tetragonal Sr-Ca-Mg compound SrCa6Mg2 [P4/mmm, #123], La replacing Ca (site 2 of 3), 1 in 24
functional: PBEsol
average DOS within approximately ±0.4 eV of the Fermi level: 1.181 states/eV per atom